Simulation summary

Calculations on LuAsOI in P-3m1 with HSE06 hybrid DFT yield a calculated smallest direct gap of 1.44 eV.
With r2SCAN meta-GGA, we obtain for Hf2BeSi in Pmn21 a cell volume per atom of 16.2 A^3/atom.
Calculations on ErOBr in P4/nmm with r2SCAN+rVV10 (remark: 4f moments left out) yield a total magnetic moment per atom of 0.00 μB per atom.
With r2SCAN meta-GGA, we obtain for YThSbTe in R3m a ΔH_f of -1.31 eV per atom.
With PBE, for the best-conducting or the mean polarisation, we obtain for MgPt4In4 in R-3m (wavelength: 633, thickness: 10) a first plasmon energy E_p (best-conducting or mean polarisation) of 11.36 eV.
Calculations on YTiNbO6 in P21/c with r2SCAN meta-GGA yield a cell volume per atom of 11.7 A^3/atom.
With HSE06 hybrid DFT, we obtain for TbZnAsO in P4/nmm (remark: 4f levels left out) a calculated smallest direct gap of 1.78 eV.
With r2SCAN meta-GGA, we obtain for ThPa3Co4Sn4 in R3m (remark: the magnetic order is undecided) a total magnetic moment per atom of 0.06 μB per atom.
With PBEsol, Reuss's bound at 300 K, we obtain for NbPdPt in Imm2 a B_R (300 K, PBEsol) of 236.6 GPa.
With r2SCAN+rVV10, we obtain for Na2CuGaP2 in Pmmn a ΔH_f of -0.46 eV per atom.
With DD-RSH-CAM with spin-orbit coupling, we obtain for NaH2Se(SeH) in P21 a calculated E_g of 4.56 eV.
Calculations on BaAlSiBi in I4/mmm with r2SCAN meta-GGA yield a ΔH_f of -0.49 eV per atom.